| Compound | Case | Functional | Remark | Theoretical energy gap (at the transition state) [eV] |
|---|---|---|---|---|
| HfO2:Ba (Pca2₁, 9.38% cation-site substitution, 4.69% of O sites vacant for charge balance) | fully relaxed, one Hf29Ba3O61 SQS, lowest unconstrained polarization switching pathway found for 32 f.u. | HSE06 on r²SCAN+rVV10 geometries | a more distorted form of the stress-free polar phase is lower | 4.75 |